* W on In's site with added H near the interface of amorphous Al2O3 on amorphous In3GaZn2O8, 2.5 Å into the amorphous In3GaZn2O8 from interface 1: DFT-r2SCAN (remark: one site in one model; includes a wider rearrangement of the stack; its depth differs with its charge; not checked against measurements) binding energy (positive if bound) relative to interstitial H 5.3 Å into the amorphous In3GaZn2O8 (Fermi level at the VBM of amorphous In3GaZn2O8) 0.28 eV, binding energy (positive if bound) relative to interstitial H 5.3 Å into the amorphous In3GaZn2O8 (Fermi level at mid-gap of amorphous In3GaZn2O8) 0.28 eV, binding energy (positive if bound) relative to interstitial H 5.3 Å into the amorphous In3GaZn2O8 (Fermi level at the CBM of amorphous In3GaZn2O8) 0.28 eV